DFT results

Ag3NbSe2Te2 [Fmm2, #42] by optB88-vdW => electron effective mass m* 0.61 m0
N-Nb2O5 [C2/m], +3% biaxial strain in the (100) plane by DFT (LDA) => electron effective mass m* 0.61 m0 [measured: Nb2O5 (α): electron mass 4 m_e (oxygen-deficient, n-type, Seebeck effect)]
Ca2ScTaO6 [P4/mmm, #123] by DFT (r2SCAN) (remark: doubtful) => electron effective mass m* 0.45 m0
GeZr3O8 [P-4m2] by DFT-PBEsol => electron effective mass m* 0.35 m0
yttrium orthotantalate [I4_1/a, #88], at 20 gigapascals by DFT (r2SCAN) => electron effective mass m* 1.86 m0
Pb2Cd4Se3Te3 [Cm, #8], at 4.5 gigapascals by hybrid DFT (HSE06) => electron effective mass m* 0.31 m0
PbCr2O5 [P21/m] by DFT (r2SCAN) (remark: not the ground state; doubtful) => electron effective mass m* 4.45 m0
C2ZnN2Se2 [P2_1/c, #14] by HSE06+D3(BJ) => electron effective mass m* 1.04 m0
C2H9N11O8 [C2/c, #15], at 0.5 gigapascals by r²SCAN+D3(BJ) (remark: doubtful: two programs disagree under rVV10) => electron effective mass m* 5.49 m0
HZn2PS5 [P-1] by mBJ => electron effective mass m* 1.51 m0
carbon diselenide [P4_2/mnm, #136] by rVV10 (remark: doubtful) => electron effective mass m* 0.80 m0
Zn5CdB2P2O14 [P1, #1] by hybrid DFT (HSE06) => electron effective mass m* 0.45 m0
Y2ScBiS6 [C2/m, #12], in the Y2LuScS6 lattice by AK13 => electron effective mass m* 0.53 m0
LiH3O2 [C2/m, #12], +1.5% biaxial strain in (001), no Poisson relaxation by r²SCAN-L => electron effective mass m* 0.57 m0
AgAlHBr3 [P1, #1] by DFT (r2SCAN) => electron effective mass m* 1.20 m0
C2H4S2 [Pna21], +1.5% shear strain between [010] and [100] by rVV10 (remark: doubtful: the cell may not be fully relaxed) => electron effective mass m* 2.27 m0
Cs2SnCl2At2 [I4/mmm, #139], at 1 gigapascals by SCAN => electron effective mass m* 0.27 m0
B2PAs [R3m, #160], biaxially strained by -1.2% in the (10-10) plane by hybrid DFT (HSE06) => electron effective mass m* 0.29 m0
RbLiHgTe2 [I-4m2, #119] by DFT (r2SCAN) => electron effective mass m* 0.14 m0
Ca5P8 [C2/m] by DFT (LDA) => electron effective mass m* 0.48 m0
SrCa3SiGe [Cm] by DFT-PBEsol => electron effective mass m* 0.19 m0
C20H8S2 [P21/c], at 3 GPa by r²SCAN+D3(BJ)-ATM => electron effective mass m* 3.24 m0
calcite-type InBO3 [R-3c], -2% uniaxial strain along [1-100] by DFT (LDA) => electron effective mass m* 0.47 m0
C3H5N9 [P-1, #2], biaxially strained by +3% in the (001) plane by r²SCAN+D3(BJ)-ATM => electron effective mass m* 2.45 m0